Calculated properties

Calculations on Bi replacing Ti (14-fold site) in Ti₂Ni (Fd-3m) (substituted fraction x = 1/16) with optPBE-vdW yield a substitution energy of 0.30 eV. With N12-SX, we obtain for a (100)-oriented ThCuAsO surface (P4/nmm) (3.9 Å thick layer) (remark: doubtful: this k-mesh is coarse for a metal) an electron affinity χ of 3.29 eV. Calculations on YScRuAg (P4mm) with DFT (r2SCAN) yield a near-Fermi-level density of states (DOS, window half-width ≈ 0.2 eV) of 0.559 states/eV per atom. With DFT-PBEsol, we obtain for a (010)-oriented Mg₈Au₃Sn₂ surface (Cmmm) (20.5 Å thick layer) a vacuum work function of 4.39 eV. Calculations on NbW6Mo (Cmmm) with hybrid DFT (HSE06) yield a near-Fermi-level density of states (DOS, window half-width ≈ 0.4 eV) of 0.318 states/eV per atom. Calculations on a (010)-oriented Sc₂Ni₂Zn surface (Immm) (7.7 Å thick layer) with hybrid DFT (HSE06) yield a near-Fermi-level density of states (DOS, window half-width ≈ 0.2 eV) of 0.593 states/eV per atom. With PET-OMat-S (machine-learned potential), we obtain for Zr₂PtGe₂ (P4/mbm) an average volume per atom of 18.0 Å³ per atom. Calculations on a (010)-oriented ZrPtGe surface (Pnma) (5.9 Å thick layer) with DFT (r2SCAN) yield a mean nearest-neighbor separation of 2.576 Å, a height difference between the highest and lowest nuclei in the film of 4.477 Å and a shortest interatomic contact of 2.400 Å. With HISS, we obtain for the (001) surface of LaNiAu2 (Cmcm) (15.0 Å film) a near-Fermi-level density of states (DOS, window half-width ≈ 0.2 eV) of 0.331 states/eV per atom. Calculations on LaFe2Si (R3m) with DFT-PBEsol yield an elastic constant C12 of 72.16 GPa, an elastic constant C13 of 57.71 GPa, an elastic constant C33 of 190.9 GPa, an elastic constant C44 of 34.53 GPa, a max. atomic spin moment m_s of 1.081 Bohr magnetons and a Poisson's ratio (Hill) of 0.293. Calculations on a (001)-oriented Ta₂AlO₆ surface (P4₂/mnm) (4.5 Å thick layer) with DFT (r2SCAN) (remark: doubtful: a missing or small moment may come from starting with too little spin, or none) yield a vacuum work function of 4.29 eV. With PET-MAD-S 1.6 (machine-learned potential), we obtain for Sb replacing Si (4-fold site) in Ca₂MgCu₄Si₃ (P-4m2) (substituted fraction x = 1/12) a substitution energy of -0.48 eV.